{"formula": "Zr2As", "sg": "#139", "xc": "HSE06", "energy of formation [eV per atom]": -1.04}
{"formula": "MgSbS2Cl", "sg": "#12", "xc": "mBEEF", "energy of formation [eV per atom]": -1.08}
{"formula": "PtAlF6", "sg": "C2/m", "xc": "HSE06", "remark": "doubtful: it includes the strain energy of another functional's geometry", "energy of formation [eV per atom]": -2.27}
{"formula": "Li2CaMgBr4Cl2", "sg": "P1", "xc": "LDA", "energy of formation [eV per atom]": -2.04}
{"formula": "Cu2AgAu", "sg": "#139", "xc": "PBEsol", "energy of formation [eV per atom]": 0.01}
{"formula": "ZnSc3O", "sg": "#176", "xc": "r2SCAN", "energy of formation [eV per atom]": -1.45}
{"formula": "CuMo3", "sg": "#65", "xc": "PET-OMAD-S (machine-learned potential)", "energy of formation [eV per atom]": 0.14}
{"formula": "GaCuPdBa", "sg": "#160", "xc": "r2SCAN+SOC", "energy of formation [eV per atom]": -0.48}
{"formula": "Ca3AtI5", "sg": "#146", "xc": "r2SCAN+D3(BJ)", "energy of formation [eV per atom]": -2.08}
{"formula": "Li3Cs3As2", "sg": "#166", "xc": "PBEsol", "energy of formation [eV per atom]": -0.49}
{"formula": "CoGe2Al6", "sg": "#189", "xc": "BEEF-vdW", "energy of formation [eV per atom]": -0.12}
{"formula": "HgSbP", "sg": "#8", "xc": "LDA", "remark": "doubtful: it includes the strain energy of another functional's geometry", "energy of formation [eV per atom]": 0.20}
{"formula": "In3Pd2Mg", "sg": "#191", "xc": "vdW-DF-C09", "energy of formation [eV per atom]": -0.16}
{"formula": "Sc3AsSe3Te3", "sg": "R3m", "xc": "LDA", "energy of formation [eV per atom]": -1.18}
{"formula": "CdMgSeTe", "sg": "#160", "xc": "r2SCAN", "energy of formation [eV per atom]": -0.95}
{"formula": "Ga6ZnMg", "sg": "#123", "xc": "WC", "remark": "doubtful: it includes the strain energy of another functional's geometry", "energy of formation [eV per atom]": -0.02}
{"formula": "Tl4SbBi3", "sg": "#215", "xc": "rSCAN", "energy of formation [eV per atom]": 0.14}
{"formula": "TaNb4C2N3", "sg": "#187", "xc": "PBEsol", "energy of formation [eV per atom]": -0.91}
{"formula": "Ba2CoZnN", "sg": "P4/mmm", "xc": "HSE06", "energy of formation [eV per atom]": -0.10}
{"formula": "rubidium hexafluoroantimonate", "sg": "#148", "xc": "BLYP", "remark": "doubtful: it relaxed to a cell whose proportions differ from the given one's by over 8%", "energy of formation [eV per atom]": -2.46}
{"formula": "Zn3PbTeSe2S", "sg": "#6", "xc": "LDA", "energy of formation [eV per atom]": -0.49}
{"formula": "CdZn3Se4", "sg": "Pmm2", "xc": "HSE06", "energy of formation [eV per atom]": -0.84}
{"formula": "La2CdSiO6", "sg": "#148", "xc": "LAK", "energy of formation [eV per atom]": -3.06}
{"formula": "BiNiTe", "sg": "#31", "xc": "PBEsol", "energy of formation [eV per atom]": -0.19}